## PbCd2Zn3Se6 (Cm), neutral Cd vacancy (site 2 of 2), 36-atom cell
PBE results
mean outward shift of the defect site's first shell of neighbours: -0.401 Å
largest shift of a host atom: 1.164 Å

## BaSrSi4 (I-4m2), neutral Si vacancy (site 1 of 2), 30-atom cell
PBEsol results
mean outward shift of the defect site's first shell of neighbours: 0.140 Å
largest shift of a host atom: 0.181 Å

## ordered Ge₁.₅Si₁.₅N₄ (P31c), neutral nitrogen monovacancy (next to 3 Si), 28-atom cell
PBE results
mean outward shift of the defect site's first shell of neighbours: -0.051 Å
largest shift of a host atom: 0.059 Å

## Hg₆S₃Se₂Te (P3m1), neutral sulfur-on-selenium antisite (site 1 of 2), 36-atom cell
PBE results
mean outward shift of the defect site's first shell of neighbours: -0.087 Å
largest shift of a host atom: 0.095 Å

## TaSnS₄ (P2/m), neutral sulfur monovacancy (next to 2 Sn and 1 Ta), 24-atom cell
PBE+D3(BJ) results
mean outward shift of the defect site's first shell of neighbours: 0.038 Å
largest shift of a host atom: 0.459 Å

## GeSi₂N₄ (Pm), neutral nitrogen monovacancy (site 5 of 8), 28-atom cell
PBE results
mean outward shift of the defect site's first shell of neighbours: -0.041 Å
largest shift of a host atom: 0.074 Å

## ScInAl₂O₆ (R3), neutral indium-on-aluminum antisite (site 2 of 2), 40-atom cell
PBEsol results
mean outward shift of the defect site's first shell of neighbours: 0.161 Å
largest shift of a host atom: 0.207 Å

## AlB2-type ZrB₂, neutral boron monovacancy, 24-atom cell
r2SCAN results
mean outward shift of the defect site's first shell of neighbours: 0.072 Å
largest shift of a host atom: 0.072 Å

## Sn₃N₄ (P31c), neutral nitrogen monovacancy (site 4 of 4), 28-atom cell
PBEsol results
mean outward shift of the defect site's first shell of neighbours: -0.096 Å
largest shift of a host atom: 0.117 Å

## ordered PbS₀.₈Te₀.₂ (C2/m), neutral sulfur-on-lead antisite (site 2 of 3), 30-atom cell
PBE results
mean outward shift of the defect site's first shell of neighbours: -0.031 Å
largest shift of a host atom: 0.539 Å

## Ge₅C (P3m1), neutral carbon monovacancy, 24-atom cell
r2SCAN results
mean outward shift of the defect site's first shell of neighbours: -0.207 Å
largest shift of a host atom: 1.245 Å

## Cu2ZnGeTe4 (I-42m), neutral Te-on-Cu antisite, under -0.5% of biaxial strain in the (001) plane (on the ordered crystal's own axes), 32-atom cell
PBEsol results
mean outward shift of the defect site's first shell of neighbours: 0.284 Å
largest shift of a host atom: 1.585 Å

## ordered Ge₀.₅Si₂Sn₀.₅C₂ (Cm), neutral carbon monovacancy (site 1 of 4), 30-atom cell
r2SCAN results
mean outward shift of the defect site's first shell of neighbours: -0.066 Å
largest shift of a host atom: 0.228 Å

## ScTaO₄ (Pc), neutral oxygen monovacancy (site 2 of 4), 24-atom cell
PBEsol results
mean outward shift of the defect site's first shell of neighbours: 0.005 Å
largest shift of a host atom: 0.099 Å

## Mo2SSe2Te (P21/m), neutral S vacancy, 24-atom cell
PBE+D3(BJ) results
mean outward shift of the defect site's first shell of neighbours: -0.042 Å
largest shift of a host atom: 0.098 Å

## SrCuP (P6₃/mmc), neutral phosphorus monovacancy, 24-atom cell
r2SCAN results
mean outward shift of the defect site's first shell of neighbours: 0.271 Å
largest shift of a host atom: 0.271 Å

## ordered Si₂.₅Ge₀.₅C₂ (Cm), neutral carbon monovacancy (site 4 of 4), 30-atom cell
r2SCAN results
mean outward shift of the defect site's first shell of neighbours: -0.215 Å
largest shift of a host atom: 1.328 Å

## CoNi₃Si₈ (Pmmm), neutral nickel monovacancy (site 2 of 2), 24-atom cell
PBEsol results
mean outward shift of the defect site's first shell of neighbours: -0.111 Å
largest shift of a host atom: 0.141 Å

## ordered Ta₀.₅Nb₀.₅P₂ (Cm), neutral phosphorus-on-tantalum antisite, 36-atom cell
PBEsol results
mean outward shift of the defect site's first shell of neighbours: 0.045 Å
largest shift of a host atom: 0.161 Å

## PtNiSi2 (Pm), neutral Si vacancy (next to 2 Ni, 4 Pt and 4 Si), 24-atom cell
r2SCAN results
mean outward shift of the defect site's first shell of neighbours: -0.035 Å
largest shift of a host atom: 0.217 Å

## ordered CuIn₀.₅Al₀.₅O₂ (Pnnm), neutral copper monovacancy, 32-atom cell
PBE results
mean outward shift of the defect site's first shell of neighbours: 0.073 Å
largest shift of a host atom: 0.108 Å

## B20 PtAl, neutral platinum monovacancy, 32-atom cell
r2SCAN results
mean outward shift of the defect site's first shell of neighbours: -0.034 Å
largest shift of a host atom: 0.095 Å

## Bi₃SbTe₆ (Cm), neutral tellurium monovacancy (site 5 of 6), 30-atom cell
PBE+D3(BJ) results
mean outward shift of the defect site's first shell of neighbours: -0.153 Å
largest shift of a host atom: 0.333 Å

## w-BN, neutral nitrogen monovacancy, 36-atom cell
PBEsol results
mean outward shift of the defect site's first shell of neighbours: 0.033 Å
largest shift of a host atom: 0.092 Å